Computed values

formula & space group & system & method & mean NN distance [Å] & film thickness measured between the outermost atomic centers [Å] & shortest interatomic distance d_min [Å] \\
\hline
vacancy-ordered double perovskite Cs2SnCl6 & Fm-3m & (111) surface, 11.9 Å film & DFT-PBEsol & 2.704 & 8.802 & 2.442 \\
Ta2Nb3WC6(1 0 0) surface & C2/m & d_slab = 4.7 Å & DFT-PBEsol & 2.150 & 3.186 & 2.095 \\
LaFeGe3(1 0 0) surface & I4mm & d_slab = 8.6 Å & DFT-PBEsol & 2.482 & 6.620 & 2.269 \\
Bi2O2Se & I4/mmm & (100) surface, 5.8 Å film & DFT-PBEsol & 2.387 & 4.130 & 2.113 \\
In3PAs2(11-20) surface & P3m1 & d_slab = 6.4 Å & DFT-PBEsol & 2.581 & 4.841 & 2.515 \\
HfZrO4(1 1 0) surface & I4_1/a & d_slab = 7.1 Å & DFT-r2SCAN & 2.012 & 5.649 & 1.992 \\
TlIn & R-3m & (11-20) surface, 5.2 Å film & DFT-PBE & 3.400 & 3.665 & 3.335 \\
MoRu(11-20) surface & P-6m2 & d_slab = 8.3 Å & DFT-PBE & 2.594 & 6.662 & 2.555 \\